Computed values

1. amorphous InGaZnO4 of low density (5.53 g/cm³), O atom (bonded to 2 Ga and 1 Zn; 2.78 Å from the defect) at an O vacancy holding one H (charge -1; as H on metal; the missing O was bonded to 1 In, 2 Ga and 1 Zn; nearest metals Ga at 1.8 Å, In at 2.5 Å, Ga at 2.5 Å, Zn at 2.7 Å and Zn at 2.9 Å): r2SCAN (remark: not checked against measurements; a learned potential made the glass; it may ionize in a larger cell; metals trap two of the electrons, and in HSE06 such forms are almost never as stable as charge +1; includes a lasting rearrangement of the glass; without the cell's charged background, about 0.2 eV higher per unit of positive charge; with the core hole its sign may differ) initial-state O 1s binding-energy shift (relative to its element's mean in the defect-free film) 0.33 eV, initial-state O 1s binding-energy shift (relative to the same atom without the defect) -0.18 eV
2. amorphous In-Ga-Zn-O (In:Ga:Zn = 4:2:3), O atom (bonded to 3 In and 1 Zn; 2.84 Å from the defect) at an O vacancy (charge +2; the missing O was bonded to 2 In and 1 Zn; nearest metals Zn at 2.0 Å, In at 2.4 Å, In at 2.6 Å, In at 3.1 Å and Zn at 3.1 Å): r2SCAN (remark: not checked against measurements; a learned potential made the glass; without the cell's charged background, about 0.2 eV higher per unit of positive charge; with the core hole its sign may differ) initial-state O 1s binding-energy shift (relative to its element's mean in the defect-free film) 0.97 eV, initial-state O 1s binding-energy shift (relative to the same atom without the defect) 0.45 eV
3. amorphous In-Ga-Zn oxide (In:Ga:Zn = 5:1:6), O atom (bonded to 1 In and 3 Zn; 2.79 Å from the defect) at an O vacancy holding one H (charge -1; as H on metal; the missing O was bonded to 1 In, 1 Ga and 2 Zn; nearest metals Zn at 1.9 Å, Ga at 1.9 Å, In at 2.2 Å, Zn at 2.3 Å and Zn at 3.4 Å): r2SCAN (remark: not checked against measurements; a learned potential made the glass; it may ionize in a larger cell; metals trap two of the electrons, and in HSE06 such forms are almost never as stable as charge +1; without the cell's charged background, about 0.2 eV higher per unit of positive charge; with the core hole its sign may differ) initial-state O 1s binding-energy shift (relative to its element's mean in the defect-free film) 0.12 eV, initial-state O 1s binding-energy shift (relative to the same atom without the defect) 0.13 eV